First-principles data

Calculations on the reaction O-Sb(OEt)2* + Se(SiMe3)2 → O-Sb(OEt)(Se(SiMe3))* + SiMe3(OEt) (ligand swap with a co-reactant; following O-H* + Sb(OEt)3 → O-Sb(OEt)2* + EtOH; the grafted Sb is bonded to one O of the surface) on SiO2(101) surface (α-cristobalite) bearing 4.9 OH/nm² as single silanols (lateral cell area of 1.63 nm²) with RPBE//r2SCAN+rVV10 (remark: not checked against measurements) yield a ΔE‡ (from the adsorbed state) of 1.22 eV, an apparent activation energy (TS relative to the separated reactants) of 1.48 eV and an activation energy of the reverse reaction starting from the adsorbed products of 0.75 eV.